Formula & Symmetry & Method & Mean distance from the P site to its 4 nearest neighbours [Å] \\
\hline
GaAl2InP2Sb2 & Pm & DFT-r2SCAN & 2.449 \\
PTaO4 & Cm & DFT-HSE06 & 1.834 \\
InGa6P4Sb3 & Cm & DFT-r2SCAN & 2.430 \\
Al2GaInN3P & Pm & DFT-PBEsol & 2.312 \\